Task: estimate the optPBE-vdW result for K1 Li1 S1 (P-6m2).
Answer: elastic constant C33 49.57 GPa, elastic constant C44 13.13 GPa, Poisson's ratio from the Hill-averaged bulk and shear moduli 0.226, longitudinal sound velocity vl (polycrystalline) 5.333 km s⁻¹, transverse sound velocity vt of the polycrystalline aggregate 3.173 km s⁻¹ and Debye temperature from elastic constants 366.3 K

Q: What does r2SCAN+D3(BJ)-ATM give for Ag2 F5 Sc1 (Immm) (same cell size and shape as Ag2AlF5) (remark: without LO-TO splitting)?
A: The highest phonon wavenumber at q = 0 (without LO–TO splitting) is 872 cm⁻¹.

Task: estimate the hybrid DFT (HSE06) result for ordered Mg0.25Cd0.25Zn0.5S (I-42m) (-0.75% uniaxial deformation along [110]).
Answer: calculated min. direct gap 3.208 eV

Q: What does MGGAC give for Ba1 Li2 O4 Zr1 (I-42m)?
A: The conduction-band effective mass is 0.75 m_e.

Q: What does hybrid DFT (HSE06) give for Ca2HfVSb4 (P2/m) (on the lattice of Ca2HfZrSb4)?
A: The calculated electronic band gap is 0.00 eV.

Task: estimate the DFT (r2SCAN) result for Mg1 S1 Se2 Zn2 (Imm2).
Answer: unit-cell parameter a 3.992 angstrom, unit-cell edge length b 4.011 angstrom, cell length c 17.01 angstrom, density ρ 4.208 g/cm3 and average nearest-neighbour interatomic distance 2.425 angstrom

Task: estimate the mTASK result for Al1 As1 Ga3 N3 (P3m1) ([1-100]–[11-20] shear strain: +2.4%).
Answer: D(E) averaged from about 0.2 eV below to about 0.2 eV above EF 0.067 states/eV per atom

Task: estimate the PET-OMat-S (machine-learned potential) result for Co1 Ti3 (Immm).
Answer: lowest q = 0 optical phonon frequency ν_opt (minus sign if imaginary) 132.5 cm⁻¹

Task: estimate the DFT (r2SCAN) result for Hf2 Ir1 Mn3 (R-3m) ((11-20) plane strained biaxially by -3%) (remark: not the ground state).
Answer: (11-20) out-of-plane strain 0.625 %

Q: What does DFT (PBEsol) give for C1 Cs1 F1 O3 Sn1 (P-6m2)?
A: The lowest q = 0 optical phonon frequency ν_opt (minus sign if imaginary) is -215.4 cm⁻¹, the orientationally averaged electronic relative permittivity εr,∞ is 3.866, the long-wavelength refractive index n∞ averaged over polarisation directions is 1.966 and the optical anisotropy Δn (ne − no) is -0.136.

Q: What does hybrid DFT (HSE06) give for F6 Pb1 Pd1 (R-3) (remark: doubtful: it relaxed to a cell whose proportions differ from the given one's by over 8%)?
A: The E_form is -1.81 eV per atom.

Q: What does hybrid DFT (HSE06) give for NiCd (Pnma)?
A: The D(E) averaged from about 0.2 eV below to about 0.2 eV above EF is 0.416 states/eV per atom.

Task: estimate the hybrid DFT (HSE06) result for Ag1 La1 Se3 Sr1 (Cmcm).
Answer: calculated min. direct gap 2.576 eV

Task: estimate the DFT (r2SCAN) result for Na2ZnSiS4 (I-4).
Answer: conduction-band effective mass 0.31 m_e

Task: estimate the DFT (r2SCAN) result for B1 Ni2 (I4/mcm).
Answer: lowest q = 0 optical phonon frequency ν_opt (minus sign if imaginary) 159.8 cm⁻¹

Q: What does hybrid DFT (HSE06) give for Al1 Cu1 Hg2 S4 (I-4)?
A: The V/N is 22.0 Å³ per atom.

Task: estimate the SCAN+rVV10 result for Co4 Sc1 Ti1 (F-43m) (same cell size and shape as ScHfCo4) (remark: doubtful).
Answer: calculated electronic band gap 0.00 eV

Q: What does HSE12s give for Li1 P1 Pd1 (F-43m)?
A: The calculated electronic band gap is 0.00 eV.

Task: estimate the DFT (r2SCAN) result for Br4 In1 K1 Tl2 (P2/m) ((100) plane strained biaxially by -1.6%).
Answer: d_max from Br to its first coordination shell 3.350 angstrom and (100) out-of-plane strain 2.284 %

Task: estimate the DFT (LDA) result for Ag1 Au1 Te1 Y2 (Amm2).
Answer: calculated electronic band gap 0.00 eV

Task: estimate the HISS result for Ga1 Sb3 Se4 Te2 (R3m) ((0001) plane strained biaxially by +0.8%).
Answer: calculated min. direct gap 0.745 eV

Q: What does optB88-vdW give for ordered PbS0.5Se0.5 (I41/amd)?
A: The V/N is 29.6 Å³ per atom.

Task: estimate the optB88-vdW result for Al1 Mn1 Os1 (P4/nmm) (+2% uniaxial deformation along [100]).
Answer: D(E) averaged from about 0.2 eV below to about 0.2 eV above EF 0.891 states/eV per atom

Task: estimate the DFT (LDA) result for In2BiSbTe4 (P2/m).
Answer: B0 43 GPa

Q: What does DFT (PBEsol) give for Pb1 Ta1 Ti2 (P4/mmm)?
A: The E_form is -0.10 eV per atom.

Task: estimate the DFT (PBEsol) result for Au1 Ta4 (I4/m).
Answer: lowest q = 0 optical phonon frequency ν_opt (minus sign if imaginary) 101.1 cm⁻¹

Q: What does PET-OMat-S (machine-learned potential) give for Li1 Pt1 Ta1 Zn1 (F-43m)?
A: The longitudinal sound velocity vl (polycrystalline) is 4.444 km s⁻¹, the transverse sound velocity vt of the polycrystalline aggregate is 2.315 km s⁻¹ and the Debye temperature from elastic constants is 314.6 K.

Q: What does PBEsol+DMFT give for Mn1 Pd8 (I4/mmm)?
A: The calculated electronic band gap is 0.00 eV.

Q: What does PET-OMAD-S (machine-learned potential) give for As1 Bi1 Ca2 Cu2 (P-6m2) (remark: without LO-TO splitting)?
A: The highest phonon wavenumber at q = 0 (without LO–TO splitting) is 225 cm⁻¹.

Q: What does HSE03 give for Br2 H2 O2 Pb1 Sr1 (Cm)?
A: The calculated electronic band gap is 4.04 eV.

Q: What does MACE-MPA-0 (machine-learned potential) give for Ba2PbGeO6 (P21)?
A: The modulus of rigidity (Hill average) is 23.13 GPa, the VRH Young's modulus is 60.03 GPa, the Poisson's ratio from the Hill-averaged bulk and shear moduli is 0.298, the longitudinal sound velocity vl (polycrystalline) is 3.796 km s⁻¹, the transverse sound velocity vt of the polycrystalline aggregate is 2.037 km s⁻¹ and the Debye temperature from elastic constants is 252.1 K.

Task: estimate the hybrid DFT (HSE06) result for Ni2 Te1 Y2 (P-6m2) (remark: without LO-TO splitting).
Answer: highest phonon wavenumber at q = 0 (without LO–TO splitting) 234 cm⁻¹